baddeleyite-type HfO₂, nitrogen–titanium complex (Nᵢ–Ti_Hf), charge +3, atom: N with 3 O at 1.40 to 1.44 Å, 1 Ti at 2.29 Å and 2 Hf at 2.84 to 2.88 Å, part of the defect / PBEsol ΔSCF on r2SCAN geometries (remark: such values missed their lab check) / N 1s core-level binding energy shift relative to substitutional N on the O site in charge state -1: 9.26 eV